DFT results

At the r2SCAN meta-GGA level, an O atom (bonded to 1 In and 3 Zn; 2.86 Å from the defect) at interstitial H (charge +1; as a hydroxyl; nearest metals Zn at 2.3 Å, Zn at 2.4 Å, In at 2.5 Å, In at 2.7 Å and Zn at 2.9 Å) in amorphous InZnO_x (In/Zn = 1/5) (remark: not checked against measurements; a learned potential made the glass; without the cell's charged background, about 0.2 eV higher per unit of positive charge; with the core hole its sign may differ) shows an initial-state chemical shift of the O 1s binding energy from its mean in the defect-free film of 0.02 eV and an initial-state O 1s core-level binding energy shift relative to the same atom in the defect-free structure of 0.24 eV.
According to r2SCAN meta-GGA, an O atom (bonded to 2 In and 2 Zn; 3.16 Å from the defect) at interstitial H (charge -1; as H on metal; nearest metals Zn at 1.6 Å, Zn at 1.7 Å, In at 2.9 Å, In at 3.3 Å and Zn at 3.6 Å) in amorphous In-Zn oxide (In:Zn = 2:1) (remark: not checked against measurements; a learned potential made the glass; usually not the lowest form at this charge; includes a lasting rearrangement of the glass; without the cell's charged background, about 0.2 eV higher per unit of positive charge; with the core hole its sign may differ) has an initial-state chemical shift of the O 1s binding energy from its mean in the defect-free film of 0.34 eV and an initial-state O 1s core-level binding energy shift relative to the same atom in the defect-free structure of 0.49 eV.
At the r2SCAN meta-GGA level, an O atom (bonded to 3 Ga; 2.63 Å from the defect) at an O vacancy holding two H (charge +2; as one H on metal and a hydroxyl; the missing O was bonded to 2 Ga and 1 Zn; nearest metals Zn at 1.7 Å, Ga at 1.8 Å, Ga at 3.1 Å, Ga at 3.3 Å and Ga at 3.3 Å) in amorphous GaZnO_x (Ga/Zn = 2/1) (remark: not checked against measurements; a learned potential made the glass; includes a lasting rearrangement of the glass; without the cell's charged background, about 0.2 eV higher per unit of positive charge; with the core hole its sign may differ) shows an initial-state chemical shift of the O 1s binding energy from its mean in the defect-free film of -0.33 eV and an initial-state O 1s core-level binding energy shift relative to the same atom in the defect-free structure of 0.08 eV.
At the r2SCAN meta-GGA level, an O atom (bonded to 2 Ga and 1 Zn; 2.73 Å from the defect) at an O vacancy holding one H (charge +1; as H on metal; the missing O was bonded to 2 Ga and 1 Zn; nearest metals Ga at 1.8 Å, Ga at 1.8 Å, Zn at 2.6 Å, Zn at 3.2 Å and Ga at 3.4 Å) in amorphous In-Ga-Zn oxide (In:Ga:Zn = 1:3:6) (remark: not checked against measurements; a learned potential made the glass; without the cell's charged background, about 0.2 eV higher per unit of positive charge; with the core hole its sign may differ) shows an initial-state chemical shift of the O 1s binding energy from its mean in the defect-free film of 0.11 eV and an initial-state O 1s core-level binding energy shift relative to the same atom in the defect-free structure of 0.30 eV.
According to r2SCAN meta-GGA, an O atom (bonded to 3 Ga; 3.69 Å from the defect) at interstitial H (charge -1; as a hydroxyl; nearest metals Ga at 2.4 Å, Ga at 2.6 Å, Ga at 2.6 Å, Ga at 2.7 Å and Ga at 2.8 Å) in amorphous Ga2O3 (remark: not checked against measurements; a learned potential made the glass; metals trap two of the electrons; includes a lasting rearrangement of the glass; without the cell's charged background, about 0.2 eV higher per unit of positive charge; with the core hole its sign may differ) has an initial-state chemical shift of the O 1s binding energy from its mean in the defect-free film of 0.38 eV and an initial-state O 1s core-level binding energy shift relative to the same atom in the defect-free structure of -0.12 eV.
According to r2SCAN meta-GGA, an O atom (bonded to 1 In, 2 Ga and 1 Zn; 3.85 Å from the defect) at an O vacancy holding one H (charge +1; as H on metal; the missing O was bonded to 1 In, 1 Ga and 1 Zn; nearest metals Ga at 2.1 Å, Zn at 2.1 Å, In at 2.7 Å, Ga at 2.7 Å and Zn at 3.1 Å) in amorphous mixed oxide of indium, gallium and zinc in the atomic proportions 1:4:1 (remark: not checked against measurements; a learned potential made the glass; without the cell's charged background, about 0.2 eV higher per unit of positive charge; with the core hole its sign may differ) has an initial-state chemical shift of the O 1s binding energy from its mean in the defect-free film of 0.09 eV and an initial-state O 1s core-level binding energy shift relative to the same atom in the defect-free structure of -0.01 eV.
According to r2SCAN meta-GGA, an O atom (bonded to 3 In; 3.88 Å from the defect) at two interstitial H from a split H2 (charge 0; as one H on metal and a hydroxyl; the metals nearest to either H are In at 1.8 Å, Zn at 2.3 Å, Zn at 2.4 Å, In at 2.8 Å and In at 2.8 Å) in amorphous In-Zn oxide (In:Zn = 5:1) (remark: not checked against measurements; a learned potential made the glass; with the core hole its sign may differ) has an initial-state chemical shift of the O 1s binding energy from its mean in the defect-free film of -0.11 eV and an initial-state O 1s core-level binding energy shift relative to the same atom in the defect-free structure of 0.17 eV.
According to r2SCAN meta-GGA, an O atom (bonded to 1 In, 1 Ga and 1 Zn; 3.11 Å from the defect) at interstitial H (charge -1; as H on metal; nearest metals Zn at 1.6 Å, Zn at 1.7 Å, Ga at 3.0 Å, Ga at 3.1 Å and Zn at 3.6 Å) in amorphous In-Ga-Zn oxide (In:Ga:Zn = 1:1:4) (remark: not checked against measurements; a learned potential made the glass; usually not the lowest form at this charge; without the cell's charged background, about 0.2 eV higher per unit of positive charge; with the core hole its sign may differ) has an initial-state chemical shift of the O 1s binding energy from its mean in the defect-free film of 0.26 eV and an initial-state O 1s core-level binding energy shift relative to the same atom in the defect-free structure of -0.08 eV.